{"compound": "W-Ag compound W2Ag", "space_group": "Fmmm, no. 69", "system": "uniaxial strain ∥ [100]: +1.5%", "method": "GGA-PBE", "D(E) averaged from about 0.2 eV below to about 0.2 eV above EF [states/eV per atom]": 0.718, "mean Fermi speed [10⁵ m/s]": 5.100, "E(ε) − E(0) [meV atom⁻¹]": 1.828, "uniaxial stress σ (positive in tension) [GPa]": 2.603}